Formula; Case; Theory; Remark; Result
gaseous TiF2; name: titanium difluoride; PBE0-D3(BJ)//ωB97X-D3(BJ); not checked against measurements; "first adiabatic ionization energy 7.89 eV; electron affinity (vertical) 0.85 eV; electron affinity (adiabatic) 0.84 eV; vertical detachment energy of the anion 0.95 eV"
gaseous RhF4; name: rhodium tetrafluoride; ωB97M-V//ωB97X-D3(BJ); "not checked against measurements; a ground state's spin is unsure"; first adiabatic ionization energy 12.36 eV
gaseous CH2SH; name: sulfanylmethyl radical; B2GP-PLYP-D3(BJ)//ωB97X-D3(BJ); -; "first adiabatic ionization energy 7.52 eV; electron affinity (adiabatic) 0.47 eV"
gaseous Zn(dmae); name: (2-dimethylaminoethoxo)zinc; B2GP-PLYP-D3(BJ)//ωB97X-D3(BJ); "not checked against measurements; the ion is at best metastable"; first adiabatic ionization energy 6.53 eV
gaseous SI; name: sulfur monoiodide; PBE0-D3(BJ)//ωB97X-D3(BJ); -; first adiabatic ionization energy 8.97 eV
gaseous GeF3Cl; name: chlorotrifluorogermane; r2SCAN-D4//ωB97X-D3(BJ); not checked against measurements; "first adiabatic ionization energy 12.57 eV; electron affinity (vertical) 0.29 eV; electron affinity (adiabatic) 1.81 eV; vertical detachment energy of the anion 3.69 eV"
gaseous LaBr3; name: lanthanum tribromide; PBE0-D3(BJ)//ωB97X-D3(BJ); not checked against measurements; "first adiabatic ionization energy 9.31 eV; electron affinity (vertical) 1.54 eV; electron affinity (adiabatic) 1.65 eV; vertical detachment energy of the anion 1.75 eV"
gaseous AsF5; name: arsenic pentafluoride; B2GP-PLYP-D3(BJ)//ωB97X-D3(BJ); not checked against measurements; "adiabatic ionization potential (cation consists of loosely bound fragments) 13.55 eV; electron affinity (vertical) 0.57 eV; electron affinity (adiabatic) 2.63 eV; vertical detachment energy of the anion 4.42 eV"